zinc-blende GaAs (F-43m), interstitial W, neutral / DFT-PBEsol (remark: from a small supercell, whose images affect the defect strongly) / tungsten–gallium distance for the 4 closest gallium neighbors 2.58 Å / tungsten–arsenic distance for the 6 closest arsenic neighbors 2.84 Å